Calculated properties

Formula  Space group  System  Method  Result
CoCuBi3  P63mc  on the lattice of CoCuSn3  DFT (PBEsol)  density of electronic states g(E) within roughly 0.2 eV on either side of the Fermi level 0.575 states/eV per atom
MnCu2Zn intermetallic  P4/mmm, tetragonal  biaxially strained by -1.5% in the (001) plane, cell otherwise fixed  PBEsol+DMFT  largest lasting magnetic moment of any d shell in the paramagnetic regime 3.127 μB; maximum instantaneous local moment of a d shell 3.362 μB